First-principles data

compound, symmetry, case, functional, remark, result
"amorphous Si2N2O with 1.7 NH2, 3.4 OH and 3.4 NH per nm², after adsorbing 5.1 HCl per nm²", -, "reaction HCl(g) → HCl(surface, split or whole), 1.18 nm² cell", r²SCAN+rVV10, "not checked against measurements; a rebuilt layer, which a real surface needn't reach; its edge-sharing tetrahedra may be unusually reactive; one patch of a glass that a learned potential made; the starting surface has a lower form", average reaction energy from zero to this coverage -1.24 eV; mean ΔE_rxn from 3.4 nm⁻² up to this coverage -0.92 eV
V adatom on freestanding 1H-MoS2 (monolayer) with one Mo atom substituted by Re, -, at the highest point of the minimum-energy path through the sheet, r²SCAN+rVV10, -, shortest V-S distance 2.34 Å; energy required to deform the sheet 4.81 eV
"vacancy-compensated Be-doped Pca2₁ HfO2, Be on 3.12% of cation sites and vacancies on 1.56% of O sites", -, "(001) thin film, in-plane biaxial strain -2%, one Hf31BeO63 quasirandom supercell, homogeneous ferroelectric switching along the polar/spacer layer-exchange path", r²SCAN+rVV10, not checked against measurements, activation barrier for ferroelectric switching 63.9 meV per formula unit; total energy change on polarization reversal with the dopant configuration frozen -9.7 meV per formula unit; half the switched polarization along c 53.1 μC/cm2
the reaction Al(C2H5)3* → Al(C2H5)2* + C2H5* on Al-terminated RuAl(100) precovered with 2.5 Me-amd per nm², -, "1.61 nm² cell, Me-amd: N,N'-dimethylacetamidinate", harmonic transition-state theory on rev-vdW-DF2, "this method missed its lab check on clean surfaces' barriers; the layer rearranges into a higher form than its reference, and a lower one may exist; may be too fast, as any rise to the separated fragments isn't counted", "lg(k_fwd/s⁻¹) at 200 °C 3.9; lg(k_fwd/s⁻¹) at 300 °C 5.5; lg(k_fwd/s⁻¹) at 400 °C 6.6; log₁₀ of the reaction probability per gas-surface collision at 300 °C, without blocking by the layer -7.5"
4H-SiC, P63mc, "Ge on Si's site next to a vacancy of C, 4H polytype, charge 0, on the C site with 4 Si at 1.89 Å and the Si site with 4 C at 1.89 to 1.90 Å, atom: Si with 3 C at 1.87 to 1.99 Å, 1.9 Å from the defect", PBEsol ΔSCF on r²SCAN geometries, such values missed their lab check; the frozen core may make Si's shifts 10 to 20% too large, Si 2p binding energy shift with respect to the corresponding site in the pristine bulk -0.38 eV; Si 2p core-level binding energy shift relative to the average over Si sites in the perfect crystal -0.36 eV
GaAs, F-43m, "Si on Ga's site at the perfect screw dislocation, Burgers vector 1/2⟨110⟩, line along ⟨110⟩, core structure: glide set, reconstructed with a double period, one defect per 16.0 Å of line", r2SCAN meta-GGA, not checked against measurements, core-site defect level (+1/0) above bulk Ev 0.37 eV; core-site defect level (0/-1) above bulk Ev 0.67 eV
Ir(111)-(2×2) with 0.25 ML of O in fcc sites, -, "C atom (bonded to 2 H, N and C; C-N 1.47 Å, C-C 1.52 Å) of intact adsorbed SiH3(NEt2), adsorption density 0.98 nm⁻²", RPBE ΔSCF on r²SCAN+rVV10 geometries, "not checked against measurements; at best metastable, as a reacted form is lower", "core-level C 1s binding-energy shift (relative to C bonded to 2 H, N and C in gaseous SiH3(NEt2), after adding the adsorbate-free surface's work function) -0.14 eV"
amorphous SiO2 with 4.1 OH per nm², -, "etch step (*O)2SiF2 + H(g) → (*O)SiHF2 + *O• (H• breaking the Si-O back bond, from the Si side; once the site has reacted with 1 HF), at a site with one Si that starts bonded to F at 1.57, F at 1.58, O at 1.60 and O at 1.61 Å, whose 1.61 Å bond breaks, 1.45 nm² cell", rev-vdW-DF2//r²SCAN+rVV10, "r2SCAN+rVV10 missed its lab check on barriers; a lower path may exist; one patch of a glass that a learned potential made; one site of one small amorphous model; semilocal DFT tends to lower or remove radicals' barriers; the saddle may be that of another motion; the surface is metastable, as it has a lower form", "ΔE‡ relative to the adsorbed reactants 1.85 eV; transition-state energy minus the sum of the isolated reactant energies 1.74 eV; Ea,rev (from an intermediate) 0.15 eV; overall activation energy (maximum energy increase from any state to any subsequent state) 1.85 eV"
amorphous Ga-Zn oxide (Ga:Zn = 1:1), -, "Ga atom (bonded to 4 O; 3.06 Å from the defect) at interstitial H (charge -1; as H on metal; nearest metals Zn at 1.7 Å, Zn at 1.8 Å, Ga at 3.0 Å, Ga at 3.1 Å and Ga at 3.1 Å)", r2SCAN meta-GGA, "not checked against measurements; a learned potential made the glass; usually not the lowest form at this charge; without the cell's charged background, about 0.2 eV higher per unit of positive charge; with the core hole its sign may differ", "initial-state gallium 1s core-electron binding energy minus its mean value in the film without defects 0.14 eV; Ga 1s binding energy shift in the initial-state approximation, relative to the same atom without the defect -0.08 eV"
SiCl4 adsorbed on Si-terminated tetragonal MoSi2(112) precovered with 5.6 I per nm², -, 1.24 nm² cell, r²SCAN+rVV10//rev-vdW-DF2, the same calculation in rev-vdW-DF2 missed its lab check on clean surfaces; the surface itself rearranges, "adsorption energy, with more negative values meaning stronger binding -0.34 eV; adsorption energy penalty vs. the clean surface (positive = weaker binding) 0.08 eV"
the reaction Ti(N(CH3)2)3(Cp)* → Ti(N(CH3)2)3* + (Cp)* on Si-terminated C54-TiSi2(111) precovered with 13.2 H per nm², -, 1.82 nm² cell, optB88-vdW//rev-vdW-DF2, "the same calculation in rev-vdW-DF2 missed its lab check on clean surfaces' barriers; the surface itself rearranges; counts from the reactant's rearranged layer; the top may be too high, as its layer is in a higher form than the reactant's; the search may have missed a lower arrangement of the layer; may include a further rebuilding of the surface", transition-state energy relative to the gas-phase reactant 0.80 eV
gaseous MoO2(Me-amd)2, -, "name: bis(N,N'-dimethylacetamidinato)dioxomolybdenum", G0W0@ωB97X-D3(BJ)//ωB97X-D3(BJ), not checked against measurements, "binding energy of occupied level 1, counted from the highest, with levels of like energy grouped 8.1 eV; binding energy of occupied level 2, counted from the highest, with levels of like energy grouped 9.5 eV; binding energy of occupied level 3, counted from the highest, with levels of like energy grouped 9.9 eV; binding energy of occupied level 4, counted from the highest, with levels of like energy grouped 10.0 eV; binding energy of occupied level 5, counted from the highest, with levels of like energy grouped 10.6 eV; binding energy of occupied level 6, counted from the highest, with levels of like energy grouped 11.1 eV"
anatase TiO2, I41/amd, "Mn on Ti's site, charge +1, spin 2, about Cs symmetry, nucleus: O with 1 Mn at 1.90 Å and 2 Ti at 1.94 to 1.99 Å, 1.9 Å from the atom with the most spin", r²SCAN on HSE06 geometries, "a lower, rearranged state exists; a state with opposed spins is lower; the ground state is unsure; in a test radical the isotropic part was over 25% off the all-electron value", ¹⁷O isotropic hyperfine coupling constant -1.18 MHz; electron–nuclear dipolar coupling constant T for ¹⁷O (A∥ = A_iso + 2T) -2.52 MHz
"ruthenium(0001) carrying a quarter monolayer of oxygen in hcp hollows, (2×2)", -, "band of the in-plane vibration of H bonded to three Ru (the lower in wavenumber of 2 such; 2 modes per cell) at the reacting site after the step H2 → H* + H* (H2 dissociates at a bond to H), lateral cell size 1.0 nm²", rev-vdW-DF2, such values missed their lab check in r2SCAN+rVV10; the product may have lower forms, harmonic band position averaged over modes with intensities as weights 703 cm⁻¹
Li-Hf co-doped wurtzite AlN with 4.17% Li and 8.33% Hf on the cation sites, -, "σ = 0, Al42Hf4Li2N48 SQS (one configuration), homogeneous P reversal, wurtzite → h-BN-like → inverted wurtzite", r²SCAN+rVV10, -, mean anion displacement relative to the cations 1.157 Å; Z* of an anion averaged over its travel -2.97 e
bixbyite indium oxide, -, "erbium on the indium site, indium site of C2 point symmetry, defect with charge +2 e", PBEsol (partly with r²SCAN force constants) + T-matrix, not checked against measurements; the defect's scattering is probably a little low; a charged defect's resonance can depend on the cell's size, "minimum resonant phonon-scattering frequency, sharp or broad, from the phase shifts δ(ω) 3.8 THz"
amorphous gallium zinc oxide with an atomic Ga:Zn ratio of 1:5, -, "O atom (bonded to 2 Ga and 1 Zn; 3.49 Å from the defect) at an O vacancy holding one H (charge -1; as H on metal; the missing O was bonded to 1 Ga and 3 Zn; nearest metals Zn at 1.6 Å, Zn at 2.2 Å, Zn at 2.2 Å, Ga at 2.3 Å and Zn at 3.3 Å)", r2SCAN meta-GGA, "such values missed their lab check; a learned potential made the glass; it may ionize in a larger cell; metals trap two of the electrons, and in HSE06 such forms are almost never as stable as charge +1", NQCC C_Q for ¹⁷O 4.62 MHz; quadrupolar asymmetry 0.17
H interstitial near where HfO2 meets the (0001) face of GaN, -, "1.1 Å into the amorphous HfO2 from interface 1, the Ga face, (0001), of GaN against HfO2, bonded to 1 O at charge +1, bonded to 1 Ga + 1 Hf at charge -1", HISS, one site in one model; its depth differs with its charge; the same calculation in HSE06 missed its lab check, energy of the +1/-1 transition level relative to the valence-band edge of GaN 3.99 eV
wurtzite gallium nitride, -, "defect pair of boron on the gallium site and beryllium on the gallium site, charge 0, Cs symmetry, local vibrational mode: the 6th highest of 11, in a phonon gap", r2SCAN meta-GGA, -, "modal KE fraction (N neighbour, 1.69 Å from defect Be) 0.29; fractional contribution of the defect's beryllium atom to the kinetic energy of the mode 0.20; modal KE fraction (N neighbour, 1.70 Å from defect Be) 0.12; modal KE fraction (N neighbour, 1.71 Å from defect Be) 0.07; modal KE fraction (N neighbour, 1.65 Å from defect B) 0.03; modal KE fraction (N neighbour, 1.67 Å from defect B) 0.02"
"pyridine adsorbed on Si(111), with one F on each top Si atom", -, "coverage 0.87 × 10¹⁴ cm⁻², molecular state", r²SCAN+rVV10, an idealized termination, shift in the local vacuum level above the surface upon adsorption -1.94 eV
a shorted capacitor of polar (Pca21) ZrO2 (001) between IrAl(110) electrodes, -, "8 cation planes thick, CsCl-type IrAl strained to fit the film, abrupt single-domain model, polarization counted from cubic fluorite, polarized from bottom to top, with one O moved from the film's outermost layer into the electrode at the top interface, one per 80 Å², neutral cell, planes counted from the interface that the polarization points away from", r²SCAN+rVV10, not checked against measurements, defect-induced band shift in cation layer 1 with respect to the Fermi level -0.03 eV; defect-induced band shift in cation layer 2 with respect to the Fermi level -0.07 eV; defect-induced band shift in cation layer 3 with respect to the Fermi level -0.10 eV; defect-induced band shift in cation layer 4 with respect to the Fermi level -0.14 eV; defect-induced band shift in cation layer 5 with respect to the Fermi level -0.19 eV; defect-induced band shift in cation layer 6 with respect to the Fermi level -0.23 eV
the aqueous cleavage of the Sn-O bond of SnF3-OSn(OH)3 (a cluster model of SnO2) by OH⁻, -, "3 further explicit waters, etchant at 1 mol/L, hydrolysis", r²SCAN-D4/SMD//B3LYP-D4, "this method missed its lab check; includes the metal's uptake of water; the metal may hold too few waters; forms with a further bridge, which can be much lower, were left out", free energy of the pre-reaction complex with respect to the isolated reactants at 25 °C -255.7 kJ/mol; Gibbs free energy of activation for Sn–O bond cleavage at 25 °C relative to the separated reactants -182.6 kJ/mol; free energy of the product complex with respect to the isolated reactants at 25 °C -214.2 kJ/mol
m-hafnium oxide, -, "defect pair of magnesium on the hafnium site and niobium on the hafnium site, ground-state configuration in each charge state", DD-r²SCAN, the pair may not be bound; the supercell may bias an open shell's anisotropy; not checked against measurements, "slope of defect formation energy vs. (001) biaxial tensile strain, charge state -3, Fermi level at VBM -115 meV/%; strain derivative of the defect formation energy under uniaxial tension along [100], charge state -3, Fermi level at the VBM -163 meV/%"
Si3N4-on-silicon system with (001) substrate orientation, -, N atom (bonded to 1 H at 1.02 Å and 2 Si at 1.70 to 1.73 Å; 0.5 Å from the defect's centre; 0.1 Å into the amorphous Si3N4 from the interface) at an N dangling bond (backed by two Si) with added H (charge +2; 0.1 Å into the amorphous Si3N4 from the interface) in a stack, HSE06 ΔSCF, atoms' shifts narrowly missed their lab check; one small model of the interface; includes a wider rearrangement of the stack, N 1s binding energy shift relative to the average inside the defect-free amorphous Si3N4 1.07 eV
amorphous indium gallium oxide with an atomic In:Ga ratio of 1:2, -, "O atom (bonded to 1 In and 3 Ga; 3.13 Å from the defect) at an O vacancy holding one H (charge +1; as H on metal; the missing O was bonded to 3 Ga; nearest metals Ga at 1.9 Å, Ga at 2.3 Å, Ga at 2.7 Å, Ga at 2.9 Å and Ga at 2.9 Å)", LAK on r²SCAN geometries, "such values missed their lab check; a learned potential made the glass; the sign means little, as η is near 1", NQCC C_Q for ¹⁷O -3.06 MHz
yttrium aluminum garnet (YAG), -, arsenic on the yttrium site, DD-RSH-CAM, -, "nearest-neighbour As–O distance, charge state -2 2.10 Å; Δr(As) from the lattice site, q = -2 0.93 Å"
cubic diamond (carbon), -, "substitutional silver dopant, charge -1, spin 1, about C3v symmetry, nucleus: C with 4 C at 1.50 to 1.57 Å, 2.56 Å from the atom with the most spin, mean of 6 alike", PBEsol on HSE06 geometries, -, "isotropic ¹³C hyperfine coupling constant -4.86 MHz; dipolar part of the ¹³C hyperfine interaction, (A∥ − A_iso)/2 0.69 MHz; spin-up minus spin-down electron count in the atom's Voronoi cell 0.013 electrons"
"a-Si:H (10% H, H12Si108 cell)", -, "reaction Si-H + CH3OH → Si-OCH3 + H2 of one molecule with one Si-H bond, one 1.49 Å Si–H bond chosen for a low-energy product, attacked Si bonded to 1 H and 3 Si, leaving H bonded to 1 Si", r²SCAN on r²SCAN+rVV10 geometries, "barely checked against measurements; a learned potential made the glass; probably about 0.2 eV too low, to judge by coupled cluster on molecules", Ea (from the molecule's lowest state next to the bond) 1.37 eV
aqueous reaction of HF with NbO(OH)2-NHNbO(OH)2 (a model cluster for the oxidised surface of niobium nitride) that breaks the Nb–N bond, -, "3 extra explicit H2O, [etchant] = 1 M, incoming ligand coordinates to the metal first", ωB97M-V/SMD//B3LYP-D4, "this method missed its lab check; the metal has fewer neighbors than in many solids, so may react far more easily than its film; the metal may hold too few waters; ωB97M-V's barriers on metals are below measured ones; forms with a further bridge, which can be much lower, were left out", Gibbs free energy barrier at 25 °C (largest rise from the reactants or any preceding minimum) 29.4 kJ/mol; log10(k_Eyring/s⁻¹) per bond at 25 °C with 1 mol/L etchant 7.6
O diffusion along the Σ = 9 (221)[1-10] symmetric tilt boundary in body-centered cubic Mo, -, -, r2SCAN meta-GGA, this method missed its lab check, Q ∥ [1-10] (incl. any defect formation) 1.39 eV; Q ∥ [11-4] (incl. any defect formation) 1.87 eV
amorphous In-Zn oxide (In:Zn = 2:1), -, "O atom (neighbours Zn at 2.04 Å (which has 4 O), In at 2.11 Å (5 O), In at 2.20 Å (6 O), In at 2.57 Å (6 O)), defect-free, quenched sample 2, 1 eV broadening, energy scale calibrated to ZnO's measured peak", LAK with a full core hole on r²SCAN geometries, such values missed their lab check; a learned potential made the glass, "E_onset (O K-edge, σ = 0.25 Mb) 531.22 eV; O K-edge absorption centroid position in the 528–548 eV window 537.92 eV; energy position of peak 1 of 2 in the O K-edge X-ray absorption near-edge structure 533.0 eV; O K-edge NEXAFS peak energy (2nd peak out of 2) 536.8 eV"
water-solvated [Ce(C6H5O7)(OH)(H2O)4] complex, -, "square antiprismatic, singlet, ligand bound by 1 alcohol O and 2 carboxyl O, protonated at carboxyl O; ligand, in any protonation state: citrate", ωB97M-V/SMD//B3LYP-D4 with 12 explicit outer waters, -, total charge on the outer waters from IAO population analysis 0.03 e